Calculated properties

Crystal & Space group & Case & Method & Remark & Result \\
\hline
tungsten ruthenium oxide (WRu$_{3}$O$_{8}$) & Pmmm, No. 47 & neutral $\mathrm{V_{O}}$ (site 4 of 4), 24-atom cell & PBEsol & doubtful: the cells may differ in a second way, such as a distortion that only some of them made, so their differences needn't come from the stated change & density of states within about 0.4 eV of the Fermi level 0.752 states/eV per atom \\
Pd-Sn compound PdSn & Pnma, No. 62 & (010) face, 3.9 Å film & PBE & - & density of states within about 0.4 eV of the Fermi level 0.477 states/eV per atom \\
barium iron lead oxide (BaFe$_{2}$PbO$_{6}$) & P4/mmm, No. 123 & $\mathrm{F_{O}}$ (6-fold site), 8.33% F & PBEsol & - & density of states within about 0.4 eV of the Fermi level 0.291 states/eV per atom; spin polarisation near the Fermi level -26.88 %; net spin moment of the cell 13.97 μB; largest spin moment on one atom 2.909 μB \\
TaGe2 & P3212 & - & PBE & - & density of states within about 0.4 eV of the Fermi level 0.318 states/eV per atom \\
MoReS$_{2}$Te$_{2}$ & Imm2, No. 44 & neutral $\mathrm{V_{Re}}$, 24-atom cell & PBEsol & - & density of states within about 0.4 eV of the Fermi level 0.404 states/eV per atom \\
rock-salt YSb & Fm-3m & Sn substituting for Sb, 25% Sn & r2SCAN+rVV10 & - & density of states within about 0.4 eV of the Fermi level 0.310 states/eV per atom \\
tantalum tin sulfide (TaSnS$_{2}$) & P6$_{3}$/mmc, No. 194 & neutral $\mathrm{V_{S}}$, 32-atom cell & PW91 & doubtful & density of states within about 0.4 eV of the Fermi level 0.266 states/eV per atom \\
tantalum arsenide (Ta$_{5}$As$_{4}$) & I4/m, No. 87 & neutral $\mathrm{V_{As}}$, 27-atom cell & PBEsol & - & density of states within about 0.4 eV of the Fermi level 0.395 states/eV per atom \\
Cd-Be-Au compound CdBe$_{4}$Au$_{3}$ & R3, No. 146 & $\mathrm{Zn_{Be}}$ (13-fold site), 25% Zn & SCAN & - & density of states within about 0.4 eV of the Fermi level 0.192 states/eV per atom \\
Ag-Cu-Sn compound Ag$_{2}$CuSn & Pmm2, No. 25 & - & PBE & - & density of states within about 0.4 eV of the Fermi level 0.275 states/eV per atom \\
Sr-Ca-Mg compound SrCa$_{3}$Mg$_{8}$ & P3m1, No. 156 & - & PBE+D3(BJ) & - & density of states within about 0.4 eV of the Fermi level 0.616 states/eV per atom \\
rock-salt lanthanum phosphide & Fm-3m, No. 225 & $\mathrm{Ba_{La}}$, 1 in 16 & AM05 & doubtful & density of states within about 0.4 eV of the Fermi level 0.244 states/eV per atom \\
HfTiSe2Te2 & P3m1 & Sn substituting for Ti, 1 in 4 & r2SCAN+D3(BJ) & - & density of states within about 0.4 eV of the Fermi level 0.236 states/eV per atom \\
WTaS$_{3}$Se & Pm, No. 6 & - & r2SCAN & - & density of states within about 0.4 eV of the Fermi level 0.390 states/eV per atom \\
Li-Zn compound Li$_{2}$Zn & Cm, No. 8 & - & PBE & - & density of states within about 0.4 eV of the Fermi level 0.376 states/eV per atom \\
tin germanide (SnGe$_{3}$) & P6$_{3}$mc, No. 186 & - & PBEsol & - & density of states within about 0.4 eV of the Fermi level 0.103 states/eV per atom \\
Ru-In compound RuIn$_{2}$ & Fddd, No. 70 & neutral $\mathrm{V_{In}}$, 24-atom cell & PBEsol & - & density of states within about 0.4 eV of the Fermi level 0.757 states/eV per atom \\
MoReS$_{3}$Se & Pm, No. 6 & $\mathrm{Cl_{S}}$ (site 3 of 6), 8.33% Cl & rev-vdW-DF2 & doubtful: the cells may differ in a second way, such as a distortion that only some of them made, so their differences needn't come from the stated change & density of states within about 0.4 eV of the Fermi level 0.348 states/eV per atom \\
hexagonal rhenium diboride & - & $\mathrm{Ti_{Re}}$, 1 in 8 & r2SCAN+SOC & - & density of states within about 0.4 eV of the Fermi level 0.213 states/eV per atom \\
CsCl-type YRh & - & - & r2SCAN & - & density of states within about 0.4 eV of the Fermi level 0.417 states/eV per atom \\
tantalum molybdenum selenide (TaMoSe$_{4}$) & P-6m2, No. 187 & neutral $\mathrm{Se_{Mo}}$, 24-atom cell & PBE & - & density of states within about 0.4 eV of the Fermi level 0.509 states/eV per atom \\
PdNi$_{7}$Ge$_{4}$Si$_{4}$ & Pm, No. 6 & $\mathrm{In_{Ge}}$ (site 2 of 4), 12.5% In & r2SCAN & - & density of states within about 0.4 eV of the Fermi level 0.285 states/eV per atom \\
W-Mo compound W$_{3}$Mo & Cmmm, No. 65 & $\mathrm{Zr_{W}}$ (site 4 of 4), 16.7% Zr & PBE & - & density of states within about 0.4 eV of the Fermi level 0.590 states/eV per atom \\
NiO & Fm-3m & neutral O vacancy, 32-atom cell & PBE & doubtful & density of states within about 0.4 eV of the Fermi level 1.089 states/eV per atom \\